{"formula": "freestanding HfO2 membrane with (001) faces and 6 cation layers, derived from the monoclinic P21/c polymorph", "case": "1 H2O(ads) per side per cell, cell area 26 Å²", "xc": "r2SCAN+rVV10", "remark": "not checked against measurements", "surface stress along the 5.09 Å cell edge (tensile positive) [N/m]": 0.44, "surface stress in the in-plane direction orthogonal to the 5.09 Å edge of the surface cell (positive values tensile) [N/m]": 1.52, "abs. shear surface stress (along the 5.09 Å cell axis) [N/m]": 0.75}
{"formula": "Al3Sc", "sg": "Pm-3m", "case": "interstitial C, most stable site, C next to 4 Al and 2 Sc", "xc": "r2SCAN", "partial charge on carbon from Bader analysis [e]": -3.15, "carbon atomic volume V from Bader partitioning [Å3]": 18.0}